DFT results

Within PBEsol, the band of the Ge-H stretch of GeH2 bonded to two Si (the higher in wavenumber of 2 such; one mode per cell) at the reacting site before the step Cl* + H* → HCl(g) (with one atom from each of two neighbouring top atoms that aren't dimerised (GeH-Cl and GeH-H); each site atom also has an outer H) on (001) face of silicon (2×1 structure, rest of the surface covered with H) (supercell cross-section 2.4 nm²) is found to have a harmonic frequency of 2067 cm⁻¹. The band of the Si-O stretch of OH bonded to Si (mixed with the motion of the slab's own bonds; the lower in wavenumber of 2 such; 2 modes per cell) at the reacting site after the step O-H* + O-HfCl3* → (O)2HfCl2* + HCl (earlier: HfCl4 binds at O-H and loses Cl as HCl) on amorphous SiO₂ slab bearing 4.1 OH per square nanometer of surface (supercell cross-section 1.5 nm²) was studied in PBEsol (remark: such values missed their lab check in r2SCAN+rVV10; one small patch, and a learned potential made the glass; the product may have lower forms), where its intensity-weighted band centre (harmonic) equals 940 cm⁻¹.